Task: estimate the DFT (PBEsol) result for orthorhombic CHfN3Ta3 (Amm2, orthorhombic).
Answer: ΔHf -1.23 eV atom⁻¹